Calculated properties

crystal & space group & system & functional & result \\
\hline
Ag3W & I4/mmm, no. 139 & - & vdW-DF-cx & density of states within about 0.2 eV of the Fermi level 0.989 states/eV per atom; mean Fermi velocity 2.175 10⁵ m/s \\
PbSi3C2Ge2 & Cmm2 & -2% uniaxial strain along [001] & DFT (PBE) & density of states within about 0.2 eV of the Fermi level 0.315 states/eV per atom; energy relative to the unstrained cell 1.942 meV/atom; uniaxial stress, positive in tension -1.742 GPa \\
NbV & Pm-3m, no. 221 & - & SCAN & density of states within about 0.2 eV of the Fermi level 1.755 states/eV per atom; mean Fermi velocity 4.268 10⁵ m/s \\
bcc tungsten & - & -3% biaxial strain in the (001) plane & DFT (PBE) & density of states within about 0.2 eV of the Fermi level 0.477 states/eV per atom; mean Fermi velocity 8.241 10⁵ m/s; energy relative to the unstrained cell 53.53 meV/atom; mean in-plane stress, positive in tension -18.61 GPa \\